Computed values

According to r2SCAN meta-GGA, Te at a substitutional site in germanium (Ge) (charge +1, 1 unpaired electron) (remark: sensitive to a small gap between the defect's levels) has a minimum principal value of the onsite force-constant tensor Φii of the tellurium atom of 7.3 eV/Å², a middle eigenvalue of the on-site force-constant matrix of Te of 7.3 eV/Å² and a Te self-force constant along the stiffest principal axis of 7.6 eV/Å².